DFT results

Formula & Space group & Method & Result \\
\hline
KSrHfTaN₄ & P4/nmm & HSE06 & computed least direct gap 1.73 eV \\
Zn₃Ga₄Ge₃N₁₀ & P2₁ & HSE06 & energy of formation -0.38 eV/atom \\
Mg₂NiB₆ & Pbam & r2SCAN & energy of formation -0.21 eV/atom \\
MgAl2SbAsSe4 & P3m1 & HSE06 & computed least direct gap 2.00 eV; computed band gap with spin-orbit coupling 1.84 eV \\